According to r²SCAN, Pb incorporated on the In sublattice (Pb$_\text{In}$) in rhombohedral CdInAlO$_{4}$ (R3m, No. 160) (under +1.5% of biaxial strain in the (0001) plane (on the ordered crystal's own axes), 1 in 4) (remark: doubtful: it includes the strain energy of another functional's geometry) has a substitution energy E$_{sub}$ of 2.61 eV.
At the PBE+D3 level, Ga incorporated on the Ge sublattice (Ga$_\text{Ge}$) in cristobalite-type GeO$_{2}$ (P4$_{1}$2$_{1}$2, No. 92) (25% Ga) shows a net spin magnetic moment per cell of 1 μB and a maximum site-projected spin moment of 0.220 μB.
In the lab, Cu (Fm-3m) shows a mean surface energy of 1.72 J/m² (solid at melting point). At the revPBE level, the hcp Cu(0001) surface (14.9 Å film) (remark: doubtful: it includes the strain energy of another functional's geometry) shows a specific surface energy of 1.11 J/m2.
At the PBEsol level, the B20 NiSi(1 1 0) surface (9.5 Å film) shows a DOS near E$_{F}$ (about ±0.2 eV) of 0.406 states/eV per atom.
According to MS2, a 2D form of rhombohedral ordered In$_{0.5}$Ga$_{0.5}$Se (R3m, No. 160) (2 layers) (remark: doubtful) has a valence band maximum below the vacuum level of 5.96 eV.
At the r²SCAN level, MgCd4HgS6 (Cm) shows a directional harmonic mean hole mass ⟨1/m$_{h}$*⟩⁻¹ of 0.447 mₑ.
At the HSE06 level, the trigonal AlBN$_{2}$(11$\bar{2}$0) surface (P3m1, No. 156) (8.6 Å film) shows a theoretical E$_{g}$ (direct) of 3.850 eV.
At the PBE level, the monoclinic ordered W$_{0.5}$Mo$_{0.5}$Si$_{2}$(0 1 0) surface (P2$_{1}$/m, No. 11) (4.6 Å film) shows a nearest-neighbor distance averaged over all atoms of 2.540 Å, a separation of the film's two opposite outermost atomic planes of 2.681 Å and a shortest interatomic distance of 2.509 Å.
At the SevenNet-0 (machine-learned potential) level, monoclinic Ni$_{3}$Ga$_{4}$ (C2/m, No. 12) shows a lowest optical phonon frequency at Γ (imaginary shown as negative) of 63.95 cm-1.
According to PBEsol, a neutral C vacancy in NbC (F-43m) (32-atom cell) has a DOS near E$_{F}$ (about ±0.4 eV) of 0.541 states/eV per atom.
At the HSE06@PBE level, the (11-20) surface of Sr2CaF6 (P-3m1) (5.9 Å film) shows an electron affinity χ of 0.80 eV.
At the PBEsol level, monoclinic ordered Hf$_{0.5}$Ti$_{0.5}$GeSi (C2, No. 5) shows an a-axis lattice constant of 4.990 Å, a unit cell dimension b of 8.542 Å, a unit-cell edge length c of 5.067 Å, a volumetric mass density of 7.553 g/cm3, a nearest-neighbor distance averaged over all atoms of 2.621 Å and a mean interatomic distance between hafnium and its 10 nearest neighbouring atoms of 2.777 Å.